additional H2O unit in noncrystalline Ga2O3 (present as the molecule or as two hydroxyl species), charge 0, as two hydroxyls, with O bonded to Ga at 1.89 Å, Ga at 2.10 Å, and O bonded to Ga at 1.87 Å, Ga at 1.90 Å by r²SCAN (remark: a learned potential made the glass) -> largest harmonic vibrational wavenumber with only the defect atoms free to move 2320 cm^-1, average partial charge of that oxygen from Bader analysis -1.32 e
substitutional Cl at the O site in a-InGaZnO with In:Ga:Zn = 2:3:1, charge +1, as a chloride ion, with Cl bonded to Ga at 2.32 Å, In at 2.55 Å, Zn at 2.57 Å by r²SCAN (remark: a learned potential made the glass) -> largest harmonic vibrational wavenumber with only the defect atoms free to move 320 cm^-1, net charge on that Cl (Bader partitioning) -0.64 e
one excess H₂O, molecular or hydrolysed into two hydroxyls, in a-GaZnO (Ga:Zn = 5:1), charge 0, as a whole molecule, with O bonded to Ga at 2.05 Å by r²SCAN (remark: a learned potential made the glass) -> largest harmonic vibrational wavenumber with only the defect atoms free to move 3428 cm^-1, net charge on that O (Bader partitioning) -1.28 e
Cl on O's site in amorphous In-Zn oxide (In:Zn = 1:2), charge +1, as a chloride ion, with Cl bonded to Zn at 2.33 Å, Zn at 2.55 Å, In at 2.63 Å by r²SCAN (remark: a learned potential made the glass) -> largest harmonic vibrational wavenumber with only the defect atoms free to move 264 cm^-1, net charge on that Cl (Bader partitioning) -0.66 e